r2SCAN meta-GGA gives Mn2PCl (Cm) (remark: doubtful: it includes the strain energy of another functional's geometry) a heat of formation of -0.23 eV/atom.
r2SCAN meta-GGA gives Nb2Ta2CN3 (P-6m2) (remark: doubtful: it includes the strain energy of another functional's geometry) a heat of formation of -0.97 eV/atom.
DFT (PBEsol) gives ordered Sn0.5Si0.5O2 (P2) a heat of formation of -2.10 eV/atom.
DFT (PBE) predicts that ordered MgTe0.5Se0.5 (P-6m2) has a heat of formation of -1.00 eV/atom.
SCAN predicts that Hf3CN2 (C2/m) (ordered, space group C2/m, 39% unlike pairs) (remark: doubtful: it includes the strain energy of another functional's geometry) has a heat of formation of -1.73 eV/atom.
DFT (PBEsol) gives ordered Cd0.25Zn0.75O (Cm) a heat of formation of -1.34 eV/atom.
DFT (PBEsol) gives Sr2HfPbO6 (Pmm2) a heat of formation of -2.57 eV/atom.
r2SCAN meta-GGA predicts that half-Heusler TaFeSb (F-43m) has a heat of formation of -0.19 eV/atom.